OH-terminated m-HfO₂(001) (7.6 bridging OH nm⁻²), surface Hf atom (bonded to 6 O, and to Cl of the adsorbate; 1.1 Å below the adsorbate-free surface's top heavy atom; Hf-O 2.04 to 2.22 Å, Hf-adsorbate Cl 2.73 Å) beside intact adsorbed SiCl4, adsorbed at an areal density of 0.95/nm²; r2SCAN ΔSCF on r2SCAN+rVV10 geometries (remark: its lab check passed, but had no case like this; its calibration, in a metal, may not carry over; less sure for a transition metal in a compound); Hf 4f7/2 binding energy (referenced to the vacuum level of the adsorbate-free surface, calibrated to one measured line) 21.88 eV